Calculated properties

Formula & Symmetry & Case & Theory & Remark & On-site force constant (stiffest axis, with all other atoms held) [eV/Å²] & On-site force constant (middle axis, with all other atoms held) [eV/Å²] & On-site force constant (softest axis, with all other atoms held) [eV/Å²] \\
\hline
4H-SiC & P63mc & P on C's site next to interstitial O, 4H polytype, charge -1, Cs symmetry, atom: the defect's O, with 3 Si as neighbours & r2SCAN & the structure may be metastable in r2SCAN & 39.8 & 31.8 & 16.4 \\
baddeleyite-type HfO2 & - & nearest-neighbor F_O–H_i pair, charge 0, at a 3-fold site of O, C1 symmetry, atom: the defect's F, with 1 H, 3 Hf and 5 O as neighbours & r2SCAN & - & 14.4 & 8.46 & 5.62 \\
bixbyite In2O3 & - & nearest-neighbor O_i–O_i pair, charge 0, C1 symmetry, atom: one of the defect's two O, with 1 O and 2 In as neighbours & r2SCAN & - & 28.0 & 15.0 & 2.87 \\
diamond-cubic Ge & Fd-3m & P on Ge's site next to interstitial F, at the measured lattice, charge 0, C3v symmetry, atom: the defect's F, with 4 Ge as neighbours & r2SCAN & the cell may be too small & 5.32 & 3.35 & 3.29 \\